First-principles data

DFT-LDA predicts that Sc4Co2Au(0001) (R-3m, no. 166) (thickness t = 7.1 Å) has a work function φ of 2.94 eV. DFT (PBEsol) gives Ti2RhNiSb2 (R3m, no. 160) an atomic volume of 17.8 Å³/atom. r2SCAN+D3(BJ)-ATM gives VAlF5 (Immm) (remark: doubtful: it includes the strain energy of another functional's geometry) an E_form of -3.47 eV per atom. DFT-LDA predicts that PbZnTe2 (R3m, no. 160) has a reciprocal of the direction-averaged inverse hole effective mass of 0.419 mₑ. hybrid DFT (HSE06) predicts that Zr2TiVN4(11-20) (R3m, no. 160) (thickness t = 4.6 Å) has a work function φ of 2.87 eV. DFT (r2SCAN) gives Ta2VN3 (P-6m2, no. 187) a N(E) within ~0.4 eV of E_F of 0.094 states/eV per atom. DFT (r2SCAN) gives Co3Pt2NiSi3(11-20) (P3m1, no. 156) (thickness t = 3.8 Å) (remark: doubtful) a work function φ of 4.97 eV. DFT-LDA predicts that MgAgCu2(100) (I4/mmm, no. 139) (thickness t = 9.6 Å) (remark: doubtful: the k-mesh, or the interpolation on it, may be too coarse) has a work function φ of 3.85 eV.